Calculated properties

Within optB88-vdW, a sheet of ZrS2 is found to have a heat of formation of -1.72 eV atom⁻¹.
Cs4PdPtC4 [P-3m1] (superlattice, 2/2 stacking) was studied in DFT-r2SCAN, where its V/N equals 29.5 Å^3/atom.
InGaAl2P4 [P-4m2] (1 + 1 superlattice) was studied in PBEsol+SOC (remark: doubtful: the result may have an error that comes from the set-up or the analysis), where its m_h* (harmonic average over directions) equals 0.299 m₀.
A two-dimensional crystal of VTe2 (vanadium ditelluride) (untwisted bilayer, Te over a subsurface Te site of the other layer) was studied in PBE+D3(BJ), where its D(E) averaged from about 0.2 eV below to about 0.2 eV above E_F equals 0.672 states/eV per atom, its spin polarisation near the Fermi level equals -8.77 %, its highest spin moment of any atom equals 0.635 μB and its bilayer E_bind per unit area equals 0.589 J/m².
Within DFT-PBEsol, Mn2AsP [P2_1/c] (superlattice, 2/2 stacking) is found to have an average distance d_avg from P to the 8 nearest atoms of 2.389 Å and an average distance d_avg from As to the 8 nearest atoms of 2.521 Å.
Within PET-OMAD-S (machine-learned potential), Ga4P2AsSb [Cm] is found to have a bulk modulus K of 66 GPa.
HfZrCN [P3m1] was studied in DFT-r2SCAN, where its V/N equals 12.3 Å^3/atom.
WMoS2Te2 [P3m1] was studied in DFT (LDA), where its m_h* (harmonic average over directions) equals 0.888 m₀.
Au2CuPdIn3Sn [Pm] (superlattice, 2/2 stacking) was studied in DFT-PBEsol, where its D(E) averaged from about 0.4 eV below to about 0.4 eV above E_F equals 0.356 states/eV per atom.
AgCu2Au [P3m1] was studied in PET-OMAD-S (machine-learned potential), where its V/N equals 14.4 Å^3/atom.
TaNbCN [Pmma] (superlattice, 1/1 stacking) was studied in DFT-PBE, where its mass per unit volume equals 11.36 g/cm^3, its mean nearest-neighbor separation equals 2.220 Å, its lattice parameter a equals 5.462 Å, its b-axis length equals 3.052 Å, its cell length c equals 5.258 Å and its average distance d_avg from N to the 6 nearest atoms equals 2.227 Å.
Within rev-vdW-DF2, a two-dimensional crystal of GeBiSbTe4 is found to have a lattice parameter a of 4.271 Å, a mean nearest-neighbor separation of 3.000 Å and a thickness between the outermost atoms of 11.24 Å.